Computed values

tetragonal BaPd₂GeAs [#139] by DFT-PBEsol -> elastic stiffness constant C44 47.16 GPa, isotropic Poisson ratio (VRH) 0.320, longitudinal wave speed cL in a polycrystal 4.191 km s⁻¹, transverse elastic wave velocity in the polycrystal 2.159 km s⁻¹, Debye temperature from elastic wave velocities 263.7 K
tetragonal Sc₂NiGa [#123] by PET-OMat-S (machine-learned potential) -> elastic stiffness constant C44 57.69 GPa, isotropic Poisson ratio (VRH) 0.281, longitudinal wave speed cL in a polycrystal 5.459 km s⁻¹, transverse elastic wave velocity in the polycrystal 3.015 km s⁻¹, Debye temperature from elastic wave velocities 385.7 K
Zr2CrZn [P4/mmm] by PET-OMat-S (machine-learned potential) -> elastic stiffness constant C44 19.04 GPa, isotropic Poisson ratio (VRH) 0.377, longitudinal wave speed cL in a polycrystal 4.528 km s⁻¹, transverse elastic wave velocity in the polycrystal 2.015 km s⁻¹, Debye temperature from elastic wave velocities 258.2 K
tetragonal Ti₄AuZn [#123] by PET-OMat-S (machine-learned potential) -> elastic stiffness constant C44 88.79 GPa, isotropic Poisson ratio (VRH) 0.298, longitudinal wave speed cL in a polycrystal 4.968 km s⁻¹, transverse elastic wave velocity in the polycrystal 2.664 km s⁻¹, Debye temperature from elastic wave velocities 346.2 K
InAl2As2Sb [I-4m2] by SevenNet-l3i5 (machine-learned potential) -> elastic stiffness constant C44 26.77 GPa, isotropic Poisson ratio (VRH) 0.323, empirically estimated Vickers hardness 3.340 GPa, longitudinal wave speed cL in a polycrystal 4.402 km s⁻¹, transverse elastic wave velocity in the polycrystal 2.252 km s⁻¹, Debye temperature from elastic wave velocities 247.5 K
tetragonal Y₅AuCu₄ [#123] by MACE-MPA-0 (machine-learned potential) -> elastic stiffness constant C44 38.38 GPa, isotropic Poisson ratio (VRH) 0.291, longitudinal wave speed cL in a polycrystal 4.164 km s⁻¹, transverse elastic wave velocity in the polycrystal 2.262 km s⁻¹, Debye temperature from elastic wave velocities 268.9 K
tetragonal AuTlS₂ [#127] by DFT-PBEsol -> elastic stiffness constant C44 7.55 GPa, isotropic Poisson ratio (VRH) 0.333, longitudinal wave speed cL in a polycrystal 2.422 km s⁻¹, transverse elastic wave velocity in the polycrystal 1.214 km s⁻¹, Debye temperature from elastic wave velocities 140.7 K
K2TeBr4 [I4/mmm] by PBEsol+D3 -> elastic stiffness constant C44 5.16 GPa, max. Γ phonon freq. (computed cell) 173.5 cm⁻¹, isotropic Poisson ratio (VRH) 0.274, longitudinal wave speed cL in a polycrystal 2.520 km s⁻¹, transverse elastic wave velocity in the polycrystal 1.405 km s⁻¹, Debye temperature from elastic wave velocities 143.2 K